With rev-vdW-DF2, we obtain for Ni/Si-terminated NiSi(111) with one Ni atom 0.5 Å below the surface replaced by Sb (c > a > b cell setting) (remark: a host atom moved far off its site; metastable, as the impurity lies lower away from the site) a Sb height above the topmost atoms of the clean surface of -0.07 Å, an off-centre displacement of the antimony atom of 0.51 Å, a shortest d(Sb–Ni) of 2.63 Å, a shortest d(Sb–Si) of 2.79 Å, a q_Bader(Sb) of 0.16 e and a max. host atom displacement of 1.37 Å. With rev-vdW-DF2, we obtain for Sb-substituted PtSi(011) (Si-terminated, one Si → Sb, site depth 1.9 Å) (c > a > b cell setting) (remark: run without spin, though it may be magnetic; metastable, as the impurity lies lower away from the site) a Sb height above the topmost atoms of the clean surface of -1.86 Å, an off-centre displacement of the antimony atom of 0.07 Å, a shortest d(Sb–Pt) of 2.60 Å, a shortest d(Sb–Si) of 2.97 Å, a q_Bader(Sb) of 0.71 e and a max. host atom displacement of 0.25 Å. Calculations on Cu(110) with one Cu atom 2.5 Å below the surface replaced by Sb with rev-vdW-DF2 yield a Sb height above the topmost atoms of the clean surface of -2.43 Å, an off-centre displacement of the antimony atom of 0.05 Å, a shortest d(Sb–Cu) of 2.61 Å, a q_Bader(Sb) of 0.19 e and a max. host atom displacement of 0.24 Å.